Formula & Symmetry & System & Functional & Remark & Result \\
\hline
TiRu$_5$ & #189 & - & AM05 & - & density of states within about 0.2 eV of the Fermi energy 1.208 states/eV per atom \\
YScCuAg & #99 & - & DFT-HSE06 & - & density of states within about 0.2 eV of the Fermi energy 0.525 states/eV per atom; mean magnitude of the group velocity on the Fermi surface 5.022 10⁵ m/s \\
Cd$_3$GeN & #221 & at the lattice parameters of Mg$_3$GeN & DFT-HSE06 & - & density of states within about 0.2 eV of the Fermi energy 0.299 states/eV per atom \\
NbPt & #123 & at the lattice parameters of NbRh & DFT-r2SCAN & - & density of states within about 0.2 eV of the Fermi energy 0.696 states/eV per atom; mean magnitude of the group velocity on the Fermi surface 5.997 10⁵ m/s \\
Al$_5$P$_3$NSb & #160 & - & DFT (LDA) & - & density of states within about 0.2 eV of the Fermi energy 0.091 states/eV per atom \\
MoTi3CN & Imm2, no. 44 & - & DFT-r2SCAN & - & density of states within about 0.2 eV of the Fermi energy 0.452 states/eV per atom; direction-averaged Drude plasma frequency 3.312 eV; directionally averaged resistivity–mean free path product 16.44 10⁻¹⁶ Ω m² \\
NbAuAl$_2$ & #123 & (100) in-plane biaxial strain of +2%, no out-of-plane cell relaxation & r²SCAN+SOC & - & density of states within about 0.2 eV of the Fermi energy 0.323 states/eV per atom; mean magnitude of the group velocity on the Fermi surface 4.820 10⁵ m/s; elastic strain energy 13.04 meV per atom; mean biaxial stress (tension positive) 6.231 GPa \\
Zr4NiGa & I422 & - & DFT-r2SCAN & - & density of states within about 0.2 eV of the Fermi energy 1.056 states/eV per atom; direction-averaged Drude plasma frequency 2.653 eV; ω$_p$ (basal plane) 2.317 eV; intraband plasma frequency ω$_p$ (E ∥ c) 3.221 eV; directionally averaged resistivity–mean free path product 17.69 10⁻¹⁶ Ω m²; in-plane ρλ product 21.17 10⁻¹⁶ Ω m² \\
BaCu$_2$Al & #166 & - & DFT-PBEsol & - & density of states within about 0.2 eV of the Fermi energy 0.547 states/eV per atom; mean magnitude of the group velocity on the Fermi surface 5.401 10⁵ m/s \\
Y$_3$Au$_2$Ga & #123 & - & rev-vdW-DF2 & - & density of states within about 0.2 eV of the Fermi energy 0.594 states/eV per atom \\
VMoC & P31m & - & MS1 & - & density of states within about 0.2 eV of the Fermi energy 0.549 states/eV per atom \\
Ta$_3$Rh$_5$ & #65 & biaxially strained by +1.6% in the (001) plane & DFT-PBEsol & - & density of states within about 0.2 eV of the Fermi energy 0.815 states/eV per atom; elastic strain energy 6.637 meV per atom; mean biaxial stress (tension positive) 4.391 GPa \\
Sr$_2$ZrAlO$_6$ & #225 & - & SCAN & - & density of states within about 0.2 eV of the Fermi energy 0.455 states/eV per atom \\
L12 Ni$_3$Ge & - & biaxially strained by -1.5% in the (111) plane & MS-PBEl & doubtful: the average over energy may be far from the value at the Fermi level itself, and can even change the other way & density of states within about 0.2 eV of the Fermi energy 0.579 states/eV per atom \\
ZnCuI3Br & P1, no. 1 & - & rVV10 & - & density of states within about 0.2 eV of the Fermi energy 1.095 states/eV per atom; G$_{VRH}$ 3.63 GPa; VRH-averaged elastic modulus E 10.02 GPa; Hill-averaged Poisson ratio 0.380 \\
Hf$_2$NbCN$_2$ & #139 & - & DFT-r2SCAN & - & density of states within about 0.2 eV of the Fermi energy 0.273 states/eV per atom; direction-averaged Drude plasma frequency 6.869 eV; ω$_p$ (basal plane) 8.125 eV; intraband plasma frequency ω$_p$ (E ∥ c) 3.084 eV; directionally averaged resistivity–mean free path product 9.247 10⁻¹⁶ Ω m²; in-plane ρλ product 6.835 10⁻¹⁶ Ω m² \\